r²SCAN gives MnNiSi₄ (P4/mmm, tetragonal) a theoretical bandgap of 0.00 eV. rVV10 predicts that PdTe₂Br₆ (P1̄, triclinic) (under 6 GPa) has a theoretical bandgap of 0.28 eV. SOGGA gives MgLi₂SnS₄ (P4̄2m, tetragonal) a theoretical bandgap of 1.80 eV. HSE gives V₂WMo₂ (R3̄m, rhombohedral) a theoretical bandgap of 0.00 eV. HSE gives Y₅S₇ (C2/m, monoclinic) a theoretical bandgap of 0.00 eV. r²SCAN predicts that Sc₂Y₂GaSb₅ (R3̄m, rhombohedral) has a theoretical bandgap of 0.00 eV. HSE gives Al₂Ge₂TeSe (P2/m, monoclinic) (cell parameters taken from Al₂Si₂TeSe) a theoretical bandgap of 1.43 eV. GW (G₀W₀@PBEsol) gives Nb2MoO8 (Cmm2) (+1% biaxial strain in the (001) plane) a theoretical bandgap of 2.63 eV. r²SCAN gives GaIn₃AlN₅ (Imm2, orthorhombic) a theoretical bandgap of 0.65 eV. SCAN gives K₂SnBr₆ (Fm3̄m, cubic) (cell parameters taken from K₂SnCl₆) a theoretical bandgap of 1.18 eV. HSE gives MoSn₃S₇Te (P3m1, trigonal) a theoretical bandgap of 0.00 eV. HSE predicts that BaHfP₂ (R3̄m, rhombohedral) has a theoretical bandgap of 0.00 eV.